Calculated properties

formula	symmetry	system	theory	computed minimum direct band gap [eV]
1T-hafnium(IV) sulfide	-	+2.4% uniaxial strain along [1-100]	HSE06+D3(BJ)	2.656
Sr4S3Se	P4/mmm	at 0.5 GPa	WC	2.176